DFT results

| formula | symmetry | theory | unscreened plasma energy of free electrons [eV] | least unscreened plasma energy over polarisations [eV] | lowest plasmon [eV] | sunlight absorbed by an opaque piece [%] | daylight through a 10 nm film [%] | width of hyperbolic range [eV] |
|---|---|---|---|---|---|---|---|---|
| Pt3Ir3Zr2 | Pmmm | DFT-r2SCAN | 5.02 | 4.50 | 13.35 | 44 | 19 | 0.00 |